Calculated properties

compound & system & theory & result \\
\hline
HNMe2 + clean RuO2(110) adsorption system & adsorbed as the whole molecule, 0.85 per square nanometre & vdW-DF2 & minimum N-Ru distance between adsorbate N and surface Ru 2.25 angstrom \\
NO adsorbed on Ru(0001) already carrying 5.9 Cl adatoms per square nanometre & in-plane cell area 1.02 nm² & rev-vdW-DF2 & nearest surface Ru distance from adsorbate N 1.76 angstrom; N–O bond length in the adsorbate 1.17 angstrom \\